First-principles data

crystal, case, theory, remark, result
the aqueous cleavage of the Ge-H bond of GeH2(SiH3)-H (a cluster model of SiGe) by F⁻ with NH4⁺, "3 further explicit waters, etchant at 1 mol/L, its parts already together, direct path with no adduct", ωB97M-V/SMD//B3LYP-D4, this method missed its lab check, "electronic energy of the reactant complex relative to the separated reactants -22.6 kJ/mol; electronic energy of the transition state relative to the separated reactants (Ge-F forms, Ge-H breaks and H transfer) 106.6 kJ/mol; electronic energy of the product complex relative to the separated reactants 11.1 kJ/mol"
hydrolytic cleavage of the titanium–oxygen bond of the TiO₂ model compound TiF₃-OTi(OH)₃ by H2O in an aqueous medium, "3 further explicit waters, in pure water, hydrolysis", ωB97M-V/SMD//B3LYP-D4, "this method missed its lab check; includes the metal's uptake of water; the metal may hold too few waters; forms with a further bridge, which can be much lower, were left out", electronic energy of the reactant complex relative to the separated reactants -115.4 kJ/mol; electronic energy of the transition state relative to the separated reactants (Ti-O breaks) -64.9 kJ/mol; electronic energy of the product complex relative to the separated reactants -75.4 kJ/mol
Si-N cleavage at Si(NH₂)₂-NH in the silicon nitride ring model Si(NH₂)₂NH(SiH₂NH)₃ by HF + H₃O⁺ (aq), "3 further explicit waters, etchant at 1 mol/L, its parts already together, associative path", ωB97M-V/SMD//B3LYP-D4, this method missed its lab check, electronic energy of the reactant complex relative to the separated reactants -105.4 kJ/mol; electronic energy of the first transition state relative to the separated reactants (Si-O forms) -100.2 kJ/mol; electronic energy of the first intermediate relative to the separated reactants (adduct) -128.2 kJ/mol; electronic energy of the second transition state relative to the separated reactants (2 H transfers) -113.6 kJ/mol; electronic energy of the second intermediate relative to the separated reactants (adduct) -166.5 kJ/mol; electronic energy of the third transition state relative to the separated reactants (3 H transfers) -131.7 kJ/mol
"breaking of the Al-N bond in a cluster model of AlN, Al(NH₂)₂(NH₃)-NHAl(NH₂)₂(NH₃), on reaction with F⁻ in the aqueous phase", "3 further explicit waters, etchant at 1 mol/L, a path on which the metal first binds the new group", ωB97M-V/SMD//B3LYP-D4, "this method missed its lab check; includes the metal's uptake of water; the metal may hold too few waters; forms with a further bridge, which can be much lower, were left out", electronic energy of the reactant complex relative to the separated reactants -235.1 kJ/mol; electronic energy of the first transition state relative to the separated reactants (Al-F forms) -159.9 kJ/mol; electronic energy of the first intermediate relative to the separated reactants (with the bond whole and a new group other than water on the metal) -225.1 kJ/mol; electronic energy of the second transition state relative to the separated reactants (H transfer) -178.1 kJ/mol; electronic energy of the second intermediate relative to the separated reactants (with the bond whole and a new group other than water on the metal) -208.9 kJ/mol; electronic energy of the third transition state relative to the separated reactants (Al-N breaks) -179.1 kJ/mol
"Si–H bond-breaking reaction of SiH(GeH₃)(OH)–H, a cluster model for SiGe, with OH⁻(aq)", "3 further explicit waters, etchant at 1 mol/L, associative path", ωB97M-V/SMD//B3LYP-D4, this method missed its lab check, electronic energy of the reactant complex relative to the separated reactants -74.1 kJ/mol; electronic energy of the first transition state relative to the separated reactants (Si-O forms) -28.1 kJ/mol; electronic energy of the first intermediate relative to the separated reactants (adduct) -64.2 kJ/mol; electronic energy of the second transition state relative to the separated reactants (Si-H breaks) -21.0 kJ/mol; electronic energy of the second intermediate relative to the separated reactants (with the bond broken and a new group on the center) -42.1 kJ/mol; electronic energy of the third transition state relative to the separated reactants (H transfer) -37.6 kJ/mol
the aqueous cleavage of the Si-O bond of SiF3-OSiH3 (a cluster model of SiO2) by water, "2 further explicit waters, in pure water, associative path", ωB97M-V/SMD//B3LYP-D4, this method missed its lab check, electronic energy of the reactant complex relative to the separated reactants -25.9 kJ/mol; electronic energy of the first intermediate relative to the separated reactants (adduct) -43.8 kJ/mol; electronic energy of the second transition state relative to the separated reactants (H transfer) -30.4 kJ/mol; electronic energy of the second intermediate relative to the separated reactants (adduct) -45.3 kJ/mol; electronic energy of the third transition state relative to the separated reactants (H transfer) -26.8 kJ/mol; electronic energy of the third intermediate relative to the separated reactants (adduct) -29.8 kJ/mol
cleavage of the Si–N bond of the silicon nitride cluster model Si(NH₂)₃-NH₂ by H₃PO₄ in aqueous solution, "6 further explicit waters, etchant at 1 mol/L, associative path", ωB97M-V/SMD//B3LYP-D4, this method missed its lab check, electronic energy of the reactant complex relative to the separated reactants -90.6 kJ/mol; electronic energy of the first transition state relative to the separated reactants (Si-O forms and H transfer) -57.1 kJ/mol; electronic energy of the intermediate relative to the separated reactants (adduct) -174.8 kJ/mol; electronic energy of the second transition state relative to the separated reactants (Si-N breaks) -110.4 kJ/mol; electronic energy of the product complex relative to the separated reactants -197.2 kJ/mol
"aqueous H2O attack, assisted by H₃PO₄, on the Si-O bond of the SiH(CH₃)₂-OSiH₃ cluster (silylated oxide or low-k film model)", "3 further explicit waters, etchant at 1 mol/L, associative path", ωB97M-V/SMD//B3LYP-D4, this method missed its lab check, electronic energy of the reactant complex relative to the separated reactants -35.1 kJ/mol; electronic energy of the first transition state relative to the separated reactants (Si-O forms and 2 H transfers) 37.0 kJ/mol; electronic energy of the intermediate relative to the separated reactants (adduct) 29.8 kJ/mol; electronic energy of the second transition state relative to the separated reactants (Si-O breaks and H transfer) 37.1 kJ/mol; electronic energy of the product complex relative to the separated reactants -23.6 kJ/mol
"Ge(OH)F₂-SiH₃ + H₂O₂ reaction in water (Ge–Si bond oxidation, cluster model of SiGe)", "3 further explicit waters, etchant at 1 mol/L, multistep oxidation", ωB97M-V/SMD//B3LYP-D4, this method missed its lab check, "electronic energy of the reactant complex relative to the separated reactants -39.2 kJ/mol; electronic energy of the first intermediate relative to the separated reactants (with the bond broken and nothing in its place) -95.9 kJ/mol; electronic energy of the second transition state relative to the separated reactants (H transfer) -95.8 kJ/mol; electronic energy of the second intermediate relative to the separated reactants (with the bond broken and nothing in its place) -107.5 kJ/mol; electronic energy of the third transition state relative to the separated reactants (Si-O forms, Si-O breaks and 2 H transfers) -44.8 kJ/mol; electronic energy of the third intermediate relative to the separated reactants (with the bond broken and nothing in its place) -106.6 kJ/mol"
wet-etch step in which aqueous HF₂⁻ breaks the Sn-O bond of the SnO₂ cluster model Sn(OH)₃-OSn(OH)₃, "3 further explicit waters, etchant at 1 mol/L, a path on which the metal first binds the new group", ωB97M-V/SMD//B3LYP-D4, "this method missed its lab check; includes the metal's uptake of water; the metal may hold too few waters; forms with a further bridge, which can be much lower, were left out", electronic energy of the reactant complex relative to the separated reactants -162.9 kJ/mol; electronic energy of the first transition state relative to the separated reactants (Sn-F forms and H transfer) -165.1 kJ/mol; electronic energy of the first intermediate relative to the separated reactants (with the bond whole and a new group other than water on the metal) -200.5 kJ/mol; electronic energy of the second transition state relative to the separated reactants (Sn-F forms) -175.8 kJ/mol
"wet-etch step in which HF and H₃O⁺ cleave the Si-O bond of Si(C₆H₅)(OH)₂-OSiH₃, a cluster representing a low-κ film or a silane monolayer, in aqueous solution", "3 further explicit waters, etchant at 1 mol/L, its parts already together, associative path", ωB97M-V/SMD//B3LYP-D4, this method missed its lab check, electronic energy of the reactant complex relative to the separated reactants -50.1 kJ/mol; electronic energy of the first transition state relative to the separated reactants (Si-F forms and 2 H transfers) -13.3 kJ/mol; electronic energy of the first intermediate relative to the separated reactants (adduct) -58.2 kJ/mol; electronic energy of the second transition state relative to the separated reactants (H transfer) -25.3 kJ/mol; electronic energy of the second intermediate relative to the separated reactants (adduct) -30.3 kJ/mol; electronic energy of the third transition state relative to the separated reactants (H transfer) -26.6 kJ/mol
"aqueous cleavage of the Si-Ge bond of SiH-Ge at a corner of a ten-atom cage cut from silicon and capped with H, as on a (111) face, with Si elsewhere (a cluster model of SiGe) by HF", "3 further explicit waters, etchant at 1 mol/L, associative path", ωB97M-V/SMD//B3LYP-D4, this method missed its lab check, electronic energy of the reactant complex relative to the separated reactants -22.1 kJ/mol; electronic energy of the first transition state relative to the separated reactants (Si-F forms and H transfer) 29.5 kJ/mol; electronic energy of the first intermediate relative to the separated reactants (adduct) 23.2 kJ/mol; electronic energy of the second intermediate relative to the separated reactants (with the bond broken and a new group on the center) 41.0 kJ/mol; electronic energy of the third transition state relative to the separated reactants (H transfer) 51.7 kJ/mol; electronic energy of the product complex relative to the separated reactants -46.1 kJ/mol
"Si(OSiH₃)₂(SiH₃)-H + NH₂O⁻ (Si-H cleavage in water, Si native oxide cluster model)", "3 further explicit waters, etchant at 1 mol/L, associative path", ωB97M-V/SMD//B3LYP-D4, this method missed its lab check, electronic energy of the reactant complex relative to the separated reactants -45.5 kJ/mol; electronic energy of the intermediate relative to the separated reactants (adduct) -96.8 kJ/mol; electronic energy of the second transition state relative to the separated reactants (Si-H breaks and H transfer) -26.4 kJ/mol; electronic energy of the product complex relative to the separated reactants -156.7 kJ/mol
"Si-N bond breaking by H2O (aqueous, Si3N4 cluster model Si(OH)₃-NHSiH₃)", "4 further explicit waters, in pure water, associative path", ωB97M-V/SMD//B3LYP-D4, this method missed its lab check, electronic energy of the reactant complex relative to the separated reactants -51.8 kJ/mol; electronic energy of the first transition state relative to the separated reactants (Si-O forms) 10.3 kJ/mol; electronic energy of the first intermediate relative to the separated reactants (adduct) 3.5 kJ/mol; electronic energy of the second transition state relative to the separated reactants (H transfer) 22.3 kJ/mol; electronic energy of the second intermediate relative to the separated reactants (adduct) 18.6 kJ/mol; electronic energy of the third transition state relative to the separated reactants (2 H transfers) 23.2 kJ/mol
Si-C bond-breaking step in the wet etch of Si(OSiH₃)(OH)₂-CH₃ (low-k organosilicate glass cluster model) by aqueous F⁻ with NH₄⁺, "3 further explicit waters, etchant at 1 mol/L, its parts already together, associative path", ωB97M-V/SMD//B3LYP-D4, this method missed its lab check, electronic energy of the reactant complex relative to the separated reactants -53.4 kJ/mol; electronic energy of the first transition state relative to the separated reactants (Si-F forms) -16.3 kJ/mol; electronic energy of the intermediate relative to the separated reactants (adduct) -35.9 kJ/mol; electronic energy of the second transition state relative to the separated reactants (Si-C breaks and H transfer) 105.7 kJ/mol; electronic energy of the product complex relative to the separated reactants -125.1 kJ/mol
aqueous-phase scission of the germanium–oxygen bond in Ge(SiH₃)₃-OH (a molecular model for SiGe) by HF, "3 further explicit waters, etchant at 1 mol/L, direct path with no adduct", ωB97M-V/SMD//B3LYP-D4, this method missed its lab check, "electronic energy of the reactant complex relative to the separated reactants -34.6 kJ/mol; electronic energy of the transition state relative to the separated reactants (Ge-F forms, Ge-O breaks and 4 H transfers) 19.3 kJ/mol; electronic energy of the product complex relative to the separated reactants -52.9 kJ/mol"
wet-etch step in which liquid water breaks the Si-C bond of Si(OH)₃-CH₂SiH₃ (cluster model for SiC or SiCO), "6 further explicit waters, in pure water, associative path", ωB97M-V/SMD//B3LYP-D4, this method missed its lab check, electronic energy of the reactant complex relative to the separated reactants -56.9 kJ/mol; electronic energy of the first transition state relative to the separated reactants (Si-O forms) -0.9 kJ/mol; electronic energy of the intermediate relative to the separated reactants (adduct) -3.6 kJ/mol; electronic energy of the second transition state relative to the separated reactants (Si-C breaks and 2 H transfers) 114.9 kJ/mol; electronic energy of the product complex relative to the separated reactants -123.5 kJ/mol
H₂F₃⁻-induced Si–N scission of Si(OSiH₃)₂(NH₂)-NHSiH₃ (SiON cluster model) in water, "3 further explicit waters, etchant at 1 mol/L, associative path", ωB97M-V/SMD//B3LYP-D4, this method missed its lab check, electronic energy of the reactant complex relative to the separated reactants -54.5 kJ/mol; electronic energy of the first transition state relative to the separated reactants (Si-F forms) -57.8 kJ/mol; electronic energy of the first intermediate relative to the separated reactants (adduct) -119.5 kJ/mol; electronic energy of the second transition state relative to the separated reactants (H transfer) -93.9 kJ/mol; electronic energy of the second intermediate relative to the separated reactants (adduct) -99.8 kJ/mol; electronic energy of the third transition state relative to the separated reactants (Si-F forms) -80.7 kJ/mol
"aqueous cleavage of the B-N bond of B(NH₂)(OH)-NHB(NH₂)₂ (a cluster model of boron nitride) by water, assisted by H₃PO₄", "3 further explicit waters, etchant at 1 mol/L, associative path", ωB97M-V/SMD//B3LYP-D4, this method missed its lab check, electronic energy of the reactant complex relative to the separated reactants -68.1 kJ/mol; electronic energy of the first intermediate relative to the separated reactants (adduct) -89.9 kJ/mol; electronic energy of the second transition state relative to the separated reactants (H transfer) -87.5 kJ/mol; electronic energy of the second intermediate relative to the separated reactants (adduct) -106.7 kJ/mol; electronic energy of the third transition state relative to the separated reactants (H transfer) -67.9 kJ/mol; electronic energy of the third intermediate relative to the separated reactants (adduct) -118.1 kJ/mol
Si–O bond cleavage in the low-k organosilicate cluster model Si(OSiH₃)(CH₃)₂–OSiH₃ by OH⁻ with N(CH₃)₄⁺ in aqueous solution, "3 further explicit waters, etchant at 1 mol/L, its parts already together, associative path", ωB97M-V/SMD//B3LYP-D4, this method missed its lab check, electronic energy of the reactant complex relative to the separated reactants -39.0 kJ/mol; electronic energy of the first transition state relative to the separated reactants (Si-O forms) -15.9 kJ/mol; electronic energy of the intermediate relative to the separated reactants (adduct) -43.8 kJ/mol; electronic energy of the second transition state relative to the separated reactants (Si-O breaks) -30.7 kJ/mol; electronic energy of the product complex relative to the separated reactants -74.5 kJ/mol
Si-Si bond oxidation by H₂O₂ in water (silicon cluster model SiF₃-SiH₂SiH₃), "3 further explicit waters, etchant at 1 mol/L, multistep oxidation", ωB97M-V/SMD//B3LYP-D4, this method missed its lab check, "electronic energy of the reactant complex relative to the separated reactants -29.0 kJ/mol; electronic energy of the first transition state relative to the separated reactants (Si-O forms) -26.3 kJ/mol; electronic energy of the first intermediate relative to the separated reactants (adduct) -29.7 kJ/mol; electronic energy of the second transition state relative to the separated reactants (H transfer) -24.5 kJ/mol; electronic energy of the second intermediate relative to the separated reactants (adduct) -30.1 kJ/mol; electronic energy of the third transition state relative to the separated reactants (Si-O forms, Si-Si breaks, O-O breaks and H transfer) 2.8 kJ/mol"
the aqueous cleavage of the Ge-Ge bond of GeH(OH)2-GeH3 (a cluster model of germanium) by OH⁻ with N(CH3)4⁺, "3 further explicit waters, etchant at 1 mol/L, its parts already together, associative path", ωB97M-V/SMD//B3LYP-D4, this method missed its lab check, electronic energy of the reactant complex relative to the separated reactants -59.6 kJ/mol; electronic energy of the first transition state relative to the separated reactants (Ge-O forms and 2 H transfers) -29.0 kJ/mol; electronic energy of the first intermediate relative to the separated reactants (adduct) -57.7 kJ/mol; electronic energy of the second transition state relative to the separated reactants (Ge-Ge breaks) -15.4 kJ/mol; electronic energy of the second intermediate relative to the separated reactants (with the bond broken and a new group on the center) -27.6 kJ/mol; electronic energy of the third transition state relative to the separated reactants (H transfer) 11.1 kJ/mol
aqueous-phase scission of the silicon–germanium bond in Si(GeH₃)(OH)₂-GeH₃ (a molecular model for SiGe) by HF, "2 further explicit waters, etchant at 1 mol/L, associative path", ωB97M-V/SMD//B3LYP-D4, this method missed its lab check, electronic energy of the reactant complex relative to the separated reactants -35.6 kJ/mol; electronic energy of the first transition state relative to the separated reactants (Si-F forms and 2 H transfers) -1.2 kJ/mol; electronic energy of the first intermediate relative to the separated reactants (adduct) -10.8 kJ/mol; electronic energy of the second transition state relative to the separated reactants (Si-Ge breaks) 3.6 kJ/mol; electronic energy of the second intermediate relative to the separated reactants (with the bond broken and a new group on the center) -3.7 kJ/mol; electronic energy of the third transition state relative to the separated reactants (2 H transfers) 5.4 kJ/mol
aqueous-phase Si–N bond scission by F⁻/NH₄⁺ in the SiN_x model cluster Si(NH₂)F₂-N(SiH₃)₂, "3 further explicit waters, etchant at 1 mol/L, its parts already together, associative path", ωB97M-V/SMD//B3LYP-D4, this method missed its lab check, electronic energy of the reactant complex relative to the separated reactants -34.5 kJ/mol; electronic energy of the first intermediate relative to the separated reactants (adduct) -86.2 kJ/mol; electronic energy of the second transition state relative to the separated reactants (H transfer) -56.7 kJ/mol; electronic energy of the second intermediate relative to the separated reactants (adduct) -76.0 kJ/mol; electronic energy of the third transition state relative to the separated reactants (Si-O forms and H transfer) -59.1 kJ/mol; electronic energy of the third intermediate relative to the separated reactants (adduct) -128.5 kJ/mol
hydrolytic cleavage of the aluminum–phosphorus bond of the AlP model compound AlCl₂(H₂O)-PH₂ by H2O in an aqueous medium, "3 further explicit waters, in pure water, hydrolysis", ωB97M-V/SMD//B3LYP-D4, this method missed its lab check; includes the metal's uptake of water; the metal may hold too few waters, electronic energy of the reactant complex relative to the separated reactants -55.8 kJ/mol; electronic energy of the first transition state relative to the separated reactants (H transfer) -11.1 kJ/mol; electronic energy of the intermediate relative to the separated reactants (with the bond whole and no new group other than water on the metal) -116.4 kJ/mol; electronic energy of the second transition state relative to the separated reactants (Al-P breaks) -104.6 kJ/mol; electronic energy of the product complex relative to the separated reactants -125.8 kJ/mol
the aqueous cleavage of the Ge-Si bond of GeH2(SiH3)-SiH3 (a cluster model of SiGe) by HF, "1 further explicit water, etchant at 1 mol/L, direct path with no adduct", ωB97M-V/SMD//B3LYP-D4, this method missed its lab check, "electronic energy of the reactant complex relative to the separated reactants -11.9 kJ/mol; electronic energy of the first transition state relative to the separated reactants (Ge-F forms, Ge-Si breaks and H transfer) 200.2 kJ/mol; electronic energy of the intermediate relative to the separated reactants (with the bond broken and a new group on the center) 182.5 kJ/mol; electronic energy of the second transition state relative to the separated reactants (H transfer) 190.8 kJ/mol; electronic energy of the product complex relative to the separated reactants -21.4 kJ/mol"
"Si-Br bond breaking on halogen-etched silicon with H2O as the attacking species (Si(SiH₃)₃-Br cluster, aq.)", "4 further explicit waters, in pure water, associative path", ωB97M-V/SMD//B3LYP-D4, this method missed its lab check, electronic energy of the reactant complex relative to the separated reactants -32.1 kJ/mol; electronic energy of the intermediate relative to the separated reactants (adduct) -52.0 kJ/mol; electronic energy of the second transition state relative to the separated reactants (Si-Br breaks and H transfer) -45.8 kJ/mol; electronic energy of the product complex relative to the separated reactants -64.8 kJ/mol
the aqueous oxidation of the Ge-Ge bond of GeH3-GeH3 (a cluster model of germanium) by H2SO5, "3 further explicit waters, etchant at 1 mol/L, its parts already together, one-step oxidation", ωB97M-V/SMD//B3LYP-D4, this method missed its lab check, electronic energy of the reactant complex relative to the separated reactants -15.7 kJ/mol; electronic energy of the product complex relative to the separated reactants -405.2 kJ/mol
aqueous reaction between the HF₂⁻ anion and SiF₃-CH₂Si(OH)₃ (a cluster analogue of SiC or SiCO) that breaks the Si–C linkage, "3 further explicit waters, etchant at 1 mol/L, associative path", ωB97M-V/SMD//B3LYP-D4, this method missed its lab check, electronic energy of the reactant complex relative to the separated reactants -57.1 kJ/mol; electronic energy of the first transition state relative to the separated reactants (Si-F forms and H transfer) -54.8 kJ/mol; electronic energy of the first intermediate relative to the separated reactants (adduct) -84.6 kJ/mol; electronic energy of the second transition state relative to the separated reactants (Si-F forms and H transfer) -55.9 kJ/mol; electronic energy of the second intermediate relative to the separated reactants (adduct) -78.1 kJ/mol; electronic energy of the third transition state relative to the separated reactants (Si-C breaks and 3 H transfers) 18.5 kJ/mol
reaction of H₃PO₄(aq) with the low-k SiOCH model cluster Si(OSiH₃)(OH)₂-CH₃ that cleaves the Si–C bond, "3 further explicit waters, etchant at 1 mol/L, direct path with no adduct", ωB97M-V/SMD//B3LYP-D4, this method missed its lab check, "electronic energy of the reactant complex relative to the separated reactants -54.8 kJ/mol; electronic energy of the transition state relative to the separated reactants (Si-O forms, Si-C breaks and 3 H transfers) 117.7 kJ/mol; electronic energy of the product complex relative to the separated reactants -134.7 kJ/mol"
wet-etch step in which aqueous NH₂O⁻ breaks the Ge-Si bond of the SiGe cluster model Ge(OH)₃-SiH₃, "3 further explicit waters, etchant at 1 mol/L, associative path", ωB97M-V/SMD//B3LYP-D4, this method missed its lab check, electronic energy of the reactant complex relative to the separated reactants -73.2 kJ/mol; electronic energy of the first transition state relative to the separated reactants (Ge-O forms) -61.6 kJ/mol; electronic energy of the first intermediate relative to the separated reactants (adduct) -74.7 kJ/mol; electronic energy of the second transition state relative to the separated reactants (Ge-Si breaks) 19.8 kJ/mol; electronic energy of the second intermediate relative to the separated reactants (with the bond broken and a new group on the center) 9.3 kJ/mol; electronic energy of the third transition state relative to the separated reactants (H transfer) 29.9 kJ/mol
Si–N bond cleavage in Si(OH)₃-NHBH₂ (a cluster model of SiBN) by HF together with H₃O⁺ in aqueous solution, "3 further explicit waters, etchant at 1 mol/L, its parts already together, associative path", ωB97M-V/SMD//B3LYP-D4, this method missed its lab check, electronic energy of the reactant complex relative to the separated reactants -44.5 kJ/mol